Simulation summary

Mo3NiB3 (space group Cmcm), r2SCAN structure, axes a < b < c / r²SCAN + spin-orbit coupling + Boltzmann transport with a constant mean free path (remark: the same calculation in r2SCAN missed its lab check) / ordinary Hall effect (OHE) coefficient in a weak a-axis magnetic field at 295 K (negative for electrons) -2.66 ×10⁻¹⁰ m³/C / ordinary R_H (B ∥ b, B → 0, 295 K) -0.527 ×10⁻¹⁰ m³/C / ordinary Hall resistivity per unit field ρ_H/B at 295 K for weak B along c (negative for electron-like conduction) -3.47 ×10⁻¹⁰ m³/C / low-field ordinary Hall constant at 295 K, averaged over field directions (positive if hole-like) -2.22 ×10⁻¹⁰ m³/C
orthorhombic Al3Hf2 (space group Fdd2, #43), structure optimized with r2SCAN, axes chosen so that b > a > c / HSE06 + Boltzmann transport with a constant mean free path (remark: the same calculation in r2SCAN missed its lab check) / ordinary Hall effect (OHE) coefficient in a weak a-axis magnetic field at 295 K (negative for electrons) 4.51 ×10⁻¹⁰ m³/C / ordinary R_H (B ∥ b, B → 0, 295 K) 2.94 ×10⁻¹⁰ m³/C / ordinary Hall resistivity per unit field ρ_H/B at 295 K for weak B along c (negative for electron-like conduction) 5.71 ×10⁻¹⁰ m³/C / low-field ordinary Hall constant at 295 K, averaged over field directions (positive if hole-like) 4.39 ×10⁻¹⁰ m³/C
tetragonal NiLaAsO (space group P4/nmm, #129), r²SCAN geometry / r²SCAN + Boltzmann transport with a constant mean free path (remark: this method missed its lab check; the mean Hall coefficient's sign depends on the scattering that is assumed; the bands' parts of the mean Hall coefficient nearly cancel, so unequal scattering could change even its sign; so anisotropic that a polycrystal's value can lie far from the mean; numerically unsure, as it hardly conducts in one direction) / ordinary Hall effect (OHE) coefficient in a weak a-axis magnetic field at 295 K (negative for electrons) 0.911 ×10⁻¹⁰ m³/C / ordinary Hall resistivity per unit field ρ_H/B at 295 K for weak B along c (negative for electron-like conduction) -0.960 ×10⁻¹⁰ m³/C / low-field ordinary Hall constant at 295 K, averaged over field directions (positive if hole-like) 0.287 ×10⁻¹⁰ m³/C
Cu3Au-type Ir3V, r²SCAN geometry / LAK + Boltzmann transport with a constant mean free path (remark: the same calculation in r2SCAN missed its lab check) / low-field Hall coefficient R_0 at T = 295 K 0.189 ×10⁻¹⁰ m³/C
Mo6SbS8 (space group R-3), r2SCAN structure / LAK + Boltzmann transport with a constant mean free path (remark: the same calculation in r2SCAN missed its lab check; a component's sign depends on the scattering that is assumed; so anisotropic that a polycrystal's value can lie far from the mean) / ordinary Hall effect (OHE) coefficient in a weak a-axis magnetic field at 295 K (negative for electrons) 8.71 ×10⁻¹⁰ m³/C / ordinary Hall resistivity per unit field ρ_H/B at 295 K for weak B along c (negative for electron-like conduction) 7.66 ×10⁻¹⁰ m³/C / low-field ordinary Hall constant at 295 K, averaged over field directions (positive if hole-like) 8.36 ×10⁻¹⁰ m³/C
orthorhombic In2AuNa (space group Cmcm, #63), r2SCAN cell and atomic positions, with b > c > a / LAK + Boltzmann transport with a constant mean free path (remark: the same calculation in r2SCAN missed its lab check; the mean Hall coefficient's sign depends on the scattering that is assumed) / ordinary Hall effect (OHE) coefficient in a weak a-axis magnetic field at 295 K (negative for electrons) -4.72 ×10⁻¹⁰ m³/C / ordinary R_H (B ∥ b, B → 0, 295 K) 1.35 ×10⁻¹⁰ m³/C / ordinary Hall resistivity per unit field ρ_H/B at 295 K for weak B along c (negative for electron-like conduction) 1.88 ×10⁻¹⁰ m³/C / low-field ordinary Hall constant at 295 K, averaged over field directions (positive if hole-like) -0.500 ×10⁻¹⁰ m³/C
orthorhombic Re2LaSi2 (space group Imma, #74), r2SCAN-optimized geometry with lattice parameters a < b < c / r²SCAN + spin-orbit coupling + Boltzmann transport with a constant mean free path (remark: the same calculation in r2SCAN missed its lab check; a component's sign depends on the scattering that is assumed; so anisotropic that a polycrystal's value can lie far from the mean) / ordinary Hall effect (OHE) coefficient in a weak a-axis magnetic field at 295 K (negative for electrons) 0.656 ×10⁻¹⁰ m³/C / ordinary R_H (B ∥ b, B → 0, 295 K) 2.50 ×10⁻¹⁰ m³/C / ordinary Hall resistivity per unit field ρ_H/B at 295 K for weak B along c (negative for electron-like conduction) -2.02 ×10⁻¹⁰ m³/C / low-field ordinary Hall constant at 295 K, averaged over field directions (positive if hole-like) 0.379 ×10⁻¹⁰ m³/C
tetragonal Al5Ni2Zr (space group I4/mmm, #139), r²SCAN geometry / r²SCAN + Boltzmann transport with a constant relaxation time (remark: this method missed its lab check on Hall coefficients for a constant mean free path; so anisotropic that a polycrystal's value can lie far from the mean) / ordinary Hall effect (OHE) coefficient in a weak a-axis magnetic field at 295 K (negative for electrons) 1.92 ×10⁻¹⁰ m³/C / ordinary Hall resistivity per unit field ρ_H/B at 295 K for weak B along c (negative for electron-like conduction) -0.045 ×10⁻¹⁰ m³/C / low-field ordinary Hall constant at 295 K, averaged over field directions (positive if hole-like) 1.26 ×10⁻¹⁰ m³/C
orthorhombic Ga (space group Cmcm, #63), r2SCAN cell and atomic positions, with b > c > a / r²SCAN + Boltzmann transport with a constant mean free path (remark: this method missed its lab check; the lattice has imaginary phonons at 295 K in one or more functionals; the mean Hall coefficient's sign depends on the scattering that is assumed; the bands' parts of the mean Hall coefficient nearly cancel, so unequal scattering could change even its sign) / ordinary Hall effect (OHE) coefficient in a weak a-axis magnetic field at 295 K (negative for electrons) 0.046 ×10⁻¹⁰ m³/C / ordinary R_H (B ∥ b, B → 0, 295 K) 0.200 ×10⁻¹⁰ m³/C / ordinary Hall resistivity per unit field ρ_H/B at 295 K for weak B along c (negative for electron-like conduction) -0.347 ×10⁻¹⁰ m³/C / low-field ordinary Hall constant at 295 K, averaged over field directions (positive if hole-like) -0.034 ×10⁻¹⁰ m³/C
rhombohedral Pb3Li8 (space group R-3m, #166), r²SCAN geometry / LAK + Boltzmann transport with a constant relaxation time (remark: the same calculation in r2SCAN missed its lab check on Hall coefficients for a constant mean free path; so anisotropic that a polycrystal's value can lie far from the mean) / ordinary Hall effect (OHE) coefficient in a weak a-axis magnetic field at 295 K (negative for electrons) -1.22 ×10⁻¹⁰ m³/C / ordinary Hall resistivity per unit field ρ_H/B at 295 K for weak B along c (negative for electron-like conduction) 3.15 ×10⁻¹⁰ m³/C / low-field ordinary Hall constant at 295 K, averaged over field directions (positive if hole-like) 0.237 ×10⁻¹⁰ m³/C
cubic Zn2V3N (space group P4132, #213), r²SCAN geometry / PBEsol + Boltzmann transport with a constant mean free path (remark: the same calculation in r2SCAN missed its lab check) / low-field Hall coefficient R_0 at T = 295 K -18.1 ×10⁻¹⁰ m³/C
CsCl-type ZnAu, r²SCAN geometry / HSE06 + Boltzmann transport with a constant mean free path (remark: the same calculation in r2SCAN missed its lab check; the lattice has imaginary phonons at 295 K in one or more functionals) / low-field Hall coefficient R_0 at T = 295 K 0.462 ×10⁻¹⁰ m³/C
D022 Ni3V, r²SCAN geometry / LAK + Boltzmann transport with a constant mean free path (remark: the same calculation in r2SCAN missed its lab check; a component's sign depends on the scattering that is assumed) / ordinary Hall effect (OHE) coefficient in a weak a-axis magnetic field at 295 K (negative for electrons) 1.20 ×10⁻¹⁰ m³/C / ordinary Hall resistivity per unit field ρ_H/B at 295 K for weak B along c (negative for electron-like conduction) 0.185 ×10⁻¹⁰ m³/C / low-field ordinary Hall constant at 295 K, averaged over field directions (positive if hole-like) 0.863 ×10⁻¹⁰ m³/C
PtGa (space group P213), r2SCAN structure / PBEsol + Boltzmann transport with a constant mean free path (remark: the same calculation in r2SCAN missed its lab check) / low-field Hall coefficient R_0 at T = 295 K 12.4 ×10⁻¹⁰ m³/C
Ba (space group Cmcm), r2SCAN structure, axes a < c < b / r²SCAN + spin-orbit coupling + Boltzmann transport with a constant mean free path (remark: the same calculation in r2SCAN missed its lab check; the structure isn't fully relaxed; the lattice has imaginary phonons at 295 K in one or more functionals) / ordinary Hall effect (OHE) coefficient in a weak a-axis magnetic field at 295 K (negative for electrons) 2.28 ×10⁻¹⁰ m³/C / ordinary R_H (B ∥ b, B → 0, 295 K) 7.77 ×10⁻¹⁰ m³/C / ordinary Hall resistivity per unit field ρ_H/B at 295 K for weak B along c (negative for electron-like conduction) 25.8 ×10⁻¹⁰ m³/C / low-field ordinary Hall constant at 295 K, averaged over field directions (positive if hole-like) 11.9 ×10⁻¹⁰ m³/C
tetragonal Cu2MgY2 (space group P4/mbm, #127), r²SCAN geometry / r²SCAN + Boltzmann transport with a constant relaxation time (remark: this method missed its lab check on Hall coefficients for a constant mean free path; the mean Hall coefficient's sign depends on the scattering that is assumed) / ordinary Hall effect (OHE) coefficient in a weak a-axis magnetic field at 295 K (negative for electrons) 0.461 ×10⁻¹⁰ m³/C / ordinary Hall resistivity per unit field ρ_H/B at 295 K for weak B along c (negative for electron-like conduction) 0.883 ×10⁻¹⁰ m³/C / low-field ordinary Hall constant at 295 K, averaged over field directions (positive if hole-like) 0.602 ×10⁻¹⁰ m³/C
TaPtTe5 (space group Cmcm), r2SCAN structure, axes a < b < c / LAK + Boltzmann transport with a constant relaxation time (remark: the same calculation in r2SCAN missed its lab check on Hall coefficients for a constant mean free path; without dispersion, so weakly bound layers or chains may lie too far apart; so anisotropic that a polycrystal's value can lie far from the mean; numerically unsure, as it hardly conducts in one direction) / ordinary Hall effect (OHE) coefficient in a weak a-axis magnetic field at 295 K (negative for electrons) 24.3 ×10⁻¹⁰ m³/C / ordinary R_H (B ∥ b, B → 0, 295 K) 4.28 ×10⁻¹⁰ m³/C / ordinary Hall resistivity per unit field ρ_H/B at 295 K for weak B along c (negative for electron-like conduction) 5.34 ×10⁻¹⁰ m³/C / low-field ordinary Hall constant at 295 K, averaged over field directions (positive if hole-like) 11.3 ×10⁻¹⁰ m³/C
ScNiSi3 (space group Cmmm), r2SCAN structure, axes c < a < b / HSE06 + Boltzmann transport with a constant mean free path (remark: the same calculation in r2SCAN missed its lab check; a component's sign depends on the scattering that is assumed; so anisotropic that a polycrystal's value can lie far from the mean) / ordinary Hall effect (OHE) coefficient in a weak a-axis magnetic field at 295 K (negative for electrons) -1.60 ×10⁻¹⁰ m³/C / ordinary R_H (B ∥ b, B → 0, 295 K) 4.17 ×10⁻¹⁰ m³/C / ordinary Hall resistivity per unit field ρ_H/B at 295 K for weak B along c (negative for electron-like conduction) -3.38 ×10⁻¹⁰ m³/C / low-field ordinary Hall constant at 295 K, averaged over field directions (positive if hole-like) -0.268 ×10⁻¹⁰ m³/C
cubic Rh6Ti2B (space group Fm-3m, #225), r²SCAN geometry / HSE06 + Boltzmann transport with a constant relaxation time (remark: the same calculation in r2SCAN missed its lab check on Hall coefficients for a constant mean free path) / low-field Hall coefficient R_0 at T = 295 K 2.38 ×10⁻¹⁰ m³/C
LaPd (space group Cmcm), r2SCAN structure, axes a < c < b / r²SCAN + spin-orbit coupling + Boltzmann transport with a constant mean free path (remark: the same calculation in r2SCAN missed its lab check) / ordinary Hall effect (OHE) coefficient in a weak a-axis magnetic field at 295 K (negative for electrons) -1.96 ×10⁻¹⁰ m³/C / ordinary R_H (B ∥ b, B → 0, 295 K) 0.270 ×10⁻¹⁰ m³/C / ordinary Hall resistivity per unit field ρ_H/B at 295 K for weak B along c (negative for electron-like conduction) -0.430 ×10⁻¹⁰ m³/C / low-field ordinary Hall constant at 295 K, averaged over field directions (positive if hole-like) -0.708 ×10⁻¹⁰ m³/C
full-Heusler SnTiNi2, r²SCAN geometry / r²SCAN + Boltzmann transport with a constant mean free path (remark: this method missed its lab check; the lattice has imaginary phonons at 295 K in one or more functionals) / low-field Hall coefficient R_0 at T = 295 K 2.99 ×10⁻¹⁰ m³/C
hexagonal Cu3Mg2Si (space group P63/mmc, #194), r²SCAN geometry / r²SCAN + Boltzmann transport with a constant relaxation time (remark: this method missed its lab check on Hall coefficients for a constant mean free path; so anisotropic that a polycrystal's value can lie far from the mean) / ordinary Hall effect (OHE) coefficient in a weak a-axis magnetic field at 295 K (negative for electrons) 1.50 ×10⁻¹⁰ m³/C / ordinary Hall resistivity per unit field ρ_H/B at 295 K for weak B along c (negative for electron-like conduction) 0.695 ×10⁻¹⁰ m³/C / low-field ordinary Hall constant at 295 K, averaged over field directions (positive if hole-like) 1.24 ×10⁻¹⁰ m³/C
Hg2Cd (space group I4/mmm), r2SCAN structure / LAK + Boltzmann transport with a constant mean free path (remark: the same calculation in r2SCAN missed its lab check; the lattice has imaginary phonons at 295 K in one or more functionals; the mean Hall coefficient's sign depends on the scattering that is assumed) / ordinary Hall effect (OHE) coefficient in a weak a-axis magnetic field at 295 K (negative for electrons) 0.566 ×10⁻¹⁰ m³/C / ordinary Hall resistivity per unit field ρ_H/B at 295 K for weak B along c (negative for electron-like conduction) 0.429 ×10⁻¹⁰ m³/C / low-field ordinary Hall constant at 295 K, averaged over field directions (positive if hole-like) 0.520 ×10⁻¹⁰ m³/C
tetragonal Au2Lu (space group I4/mmm, #139), r²SCAN geometry / r²SCAN + spin-orbit coupling + Boltzmann transport with a constant mean free path (remark: the same calculation in r2SCAN missed its lab check) / ordinary Hall effect (OHE) coefficient in a weak a-axis magnetic field at 295 K (negative for electrons) -1.78 ×10⁻¹⁰ m³/C / ordinary Hall resistivity per unit field ρ_H/B at 295 K for weak B along c (negative for electron-like conduction) 3.29 ×10⁻¹⁰ m³/C / low-field ordinary Hall constant at 295 K, averaged over field directions (positive if hole-like) -0.092 ×10⁻¹⁰ m³/C